DFT results

Off-center F_Al in Al3 Nb1 in I4/mmm (the 2b Al site, D022 structure) was studied in RPBE (remark: not checked against measurements), where its relative formation energy of F (most stable site = 0) under extreme Al-rich conditions, at which a native defect forms at no energy cost equals 3.25 eV, its relative formation energy of F (most stable site = 0) under extreme Nb-rich conditions, at which a native defect forms at no energy cost equals 0.00 eV and its formation energy relative to the most stable F site, at the midpoint of the chemical potential range equals 1.34 eV.
Cu(100) with one top-layer Cu atom replaced by I (I relaxes off the site) was studied in r2SCAN+rVV10 on rescaled rev-vdW-DF2 geometries (remark: the same calculation in rev-vdW-DF2 missed its lab check on pure metals; metastable, as the impurity lies lower away from the site), where its reaction energy for substituting I for Cu, consuming HI(g) and yielding ½ H2(g) and Cu(s) equals -1.53 eV and its energy of the impurity at this site relative to the same kind of site 5.4 Å deep (negative means more stable here) equals -4.20 eV.
gaseous PH2(OEt) (name: ethoxyphosphine) was studied in B2GP-PLYP-D3(BJ)//ωB97X-D3(BJ) (remark: not checked against measurements), where its IE_v equals 9.79 eV and its ionization energy (adiabatic) equals 8.62 eV.
Within transition-state theory on ωB97M-V//r2SCAN+rVV10, MoO2Cl2 adsorbed on a full inhibitor layer of butylamine (bound by BuNH2 + OH* → C4H10N* + H2O; 3.6 per nm²), less one molecule per cell, on amorphous Al2O3 surface bearing 7.2 OH groups per nm² (1.11 nm² cell) (remark: not checked against measurements; one patch of a glass that a learned potential made; the slab has a lower form; with estimated vibrations) is found to have a kB T² d ln k_des/dT for molecular desorption at 400 °C of 1.31 eV, a log10 of the first-order rate constant for molecular desorption in s⁻¹ at 250 °C of 5.3, a log10 of the first-order rate constant for molecular desorption in s⁻¹ at 400 °C of 8.1 and a log10 of the first-order rate constant for molecular desorption in s⁻¹ at 550 °C of 9.9.
An O atom (bonded to 3 Ga; 3.66 Å from the defect) at interstitial H (charge +1; as a hydroxyl; nearest metals Ga at 2.4 Å, In at 2.5 Å, Ga at 2.5 Å, In at 2.6 Å and In at 3.3 Å) in amorphous indium-gallium oxide (3:1 In:Ga) was studied in HSE06 on r2SCAN geometries (remark: such values missed their lab check; a learned potential made the glass), where its ¹⁷O quadrupole coupling constant (C_Q) equals 3.75 MHz.
Within HSE06 on r2SCAN geometries, an O atom (bonded to 2 In and 1 Zn; to 3 In and 1 Zn without the defect; 3.14 Å from the defect) at an O vacancy (charge 0; the missing O was bonded to 3 In and 1 Zn; nearest metals Zn at 1.8 Å, In at 1.9 Å, In at 2.1 Å, In at 2.2 Å and In at 3.6 Å) in In-Ga-Zn oxide (amorphous, 2:1:1 metal atomic ratio) (remark: such values missed their lab check; a learned potential made the glass; includes a lasting rearrangement of the glass) is found to have a ¹⁷O quadrupole coupling constant (C_Q) of 4.82 MHz.
Within transition-state theory on HSE06-D3(BJ)//r2SCAN+rVV10, the reaction Mo(CO)6 → Mo(CO)5* + CO at a full inhibitor layer of butanoic acid (bound by nPrCOOH + OH* → C4H7O2* + H2O; 3.4 per nm²), less one molecule per cell, on amorphous SiO2 with 4.1 OH per nm² (1.45 nm² cell, gas at 10 Pa) (remark: not checked against measurements; one patch of a glass that a learned potential made; the slab has a lower form; with estimated vibrations) is found to have a log10 of the rate constant from the adsorbed state in s⁻¹ at 250 °C of -0.6.
Within optB88-vdW//rev-vdW-DF2, adsorbed Ru(CH3C(CH)C(CH2)CH3) on Ru(10-11) (remark: the same calculation in rev-vdW-DF2 missed its lab check) is found to have an E_form (ref. Ru(s), CH4(g), H2(g)) of 4.44 eV.
Within B2GP-PLYP-D3(BJ)//ωB97X-D3(BJ), the gas-phase ion-pair formation e⁻ + SbEtCl2 → SbEtCl⁺ + Cl⁻ + e⁻ (remark: not checked against measurements) is found to have a reaction threshold energy from thermochemistry at 0 K of 7.74 eV.
Si(CH3)3–OSiH3 + HCl (aqueous Si–O cleavage, low-k organosilicate cluster model) (3 further explicit waters, etchant at 1 mol/L, its parts already together, direct path with no adduct) was studied in ωB97M-V/C-PCM//B3LYP-D4 (remark: this method missed its lab check; the change with temperature is unreliable), where its log10 of the Eyring rate constant per bond (s⁻¹) at 80 °C and 1 M preassociated etchant equals -1.2.
Within DFT-HSE06, N on Si's site in beta-MoSi2 in P6222 (remark: this charge state isn't settled) is found to have a nearest-neighbour N–Si distance, charge state -1 of 1.71 angstrom, a nitrogen displacement from the lattice site in the -1 charge state of 1.21 angstrom, a nearest-neighbour N–Si distance, charge state -3 of 1.72 angstrom, a nitrogen displacement from the lattice site in the -3 charge state of 1.81 angstrom, a nearest-neighbour N–Si distance, charge state -5 of 1.73 angstrom and a nitrogen displacement from the lattice site in the -5 charge state of 1.74 angstrom.
2H-MoS2:As (P63/mmc, 6.25% S-site substitution, [As] = 2.3×10²¹ cm⁻³) (bulk layered crystal, periodic array of neutral dopants, at the undoped r2SCAN+rVV10 lattice, no spin-orbit coupling) was studied in TASK on r2SCAN+rVV10 geometries (remark: the same calculation in HSE06 missed its lab check; the band edge that is followed isn't the host's outermost in this method), where its calculated doping-induced change in the separation of the host-like conduction and valence band edges equals -0.218 eV.
Within r2SCAN + SOC, B2 AuCd in Pm-3m (remark: not checked against measurements; the lattice has imaginary phonons at 295 K in one or more functionals) is found to have a combined area of the spin-up and spin-down Fermi surfaces of 32.5 Å⁻², a mean Fermi velocity vF of 15.5 ×10⁵ m/s and an electronic density of states at the Fermi energy, N(EF) of 0.247 states/(eV atom).
a two-atom system of uncharged Ru and Sn in free space (lowest electronic state found, relative to the separate atoms) was studied in scalar-relativistic LDA (remark: not checked against measurements), where its pair interaction energy at an interatomic distance of 0.8 Å equals 599.9 eV, its pair interaction energy at an interatomic distance of 0.9 Å equals 372.1 eV, its pair interaction energy at an interatomic distance of 1 Å equals 239.0 eV, its pair interaction energy at an interatomic distance of 1.1 Å equals 155.0 eV, its pair interaction energy at an interatomic distance of 1.2 Å equals 100.0 eV and its pair interaction energy at an interatomic distance of 1.3 Å equals 63.85 eV.
Within r2SCAN-D4//PBE0-D3(BJ), gaseous Fe(mmp)2 (mmp: 1-methoxy-2-methyl-2-propoxo) is found to have an ET − EQ of 33.0 kJ/mol.
Within rev-vdW-DF2 on r2SCAN+rVV10 geometries, lone Zn atom on a substrate-free pristine 1T-HfSe2 single layer (remark: the same calculation in r2SCAN+rVV10 missed its lab check; may not be converged) is found to have a saddle-point energy for passing through, measured from the free-atom limit of 2.39 eV.